Q: What does SevenNet-l3i5 (machine-learned potential) give for a (100)-oriented surface of TiAg4 (space group I4/m) (12.8 Å film)?
A: The surface formation energy is 1.27 J/m².

Task: estimate the r2SCAN result for a (001)-oriented surface of FrCdI3 (space group C2/m) (18.2 Å film).
Answer: surface formation energy 0.06 J/m²

Task: estimate the PET-MAD-S 1.6 (machine-learned potential) result for a (10-10)-oriented surface of BaPdAg2In4 (space group R-3m) (6.7 Å film).
Answer: surface formation energy 0.78 J/m²

Task: estimate the SevenNet-l3i5 (machine-learned potential) result for the (101) surface of Hf5SnSb2 (space group I4/mcm) (12.5 Å film).
Answer: surface formation energy 0.98 J/m²

Q: What does HSEsol+SOC give for a (110)-oriented surface of NaTl2AlF6 (space group Fm-3m) (11.7 Å film) (remark: doubtful: it includes the strain energy of another functional's geometry)?
A: The surface formation energy is 0.33 J/m².

Q: What does optPBE-vdW give for a (11-20)-oriented surface of Cd3Zn2SSe4 (space group R3m) (8.3 Å film) (remark: doubtful: it includes the strain energy of another functional's geometry)?
A: The surface formation energy is 0.39 J/m².

Q: What does sX-LDA give for the (010) surface of IrAl3 (space group Pnma) (11.5 Å film) (remark: doubtful: it includes the strain energy of another functional's geometry)?
A: The surface formation energy is 1.70 J/m².

Q: What does SevenNet-l3i5 (machine-learned potential) give for a (110)-oriented surface of Fe3Co2Ni3 (space group P4mm) (5.2 Å film)?
A: The surface formation energy is 2.19 J/m².

Q: What does vdW-DF2 give for the (100) surface of Pd2CuAl (space group I4/mmm) (10.0 Å film) (remark: doubtful: it includes the strain energy of another functional's geometry)?
A: The surface formation energy is 1.12 J/m².

Task: estimate the PBEsol result for a (110)-oriented surface of WMn2Si (space group Fm-3m) (4.1 Å film).
Answer: surface formation energy 2.83 J/m²

Q: What does SevenNet-0 (machine-learned potential) give for a (100)-oriented surface of Ta6Nb5 (space group C2/m) (11.7 Å film)?
A: The surface formation energy is 2.64 J/m².

Q: What does HSE06 give for the (0001) surface of Co3Ga4 (space group R-3m) (12.8 Å film) (remark: doubtful: it includes the strain energy of another functional's geometry)?
A: The surface formation energy is 1.47 J/m².

Task: estimate the r²SCAN+rVV10 result for a (110)-oriented surface of WNi2Cu (space group P4/mmm) (3.8 Å film) (remark: doubtful: it includes the strain energy of another functional's geometry).
Answer: surface formation energy 2.85 J/m²

Q: What does r²SCAN+rVV10 give for a (110)-oriented surface of Mg4MnPd5 (space group P4/mmm) (8.5 Å film) (remark: not the ground state)?
A: The surface formation energy is 1.51 J/m².

Q: What does PET-OMat-S (machine-learned potential) give for a (110)-oriented surface of WCu4Al3 (space group P4/mmm) (7.8 Å film)?
A: The surface formation energy is 1.42 J/m².

Task: estimate the HSE06 result for a (010)-oriented surface of K2AgAuS2 (space group C2/m) (12.6 Å film).
Answer: surface formation energy 0.17 J/m²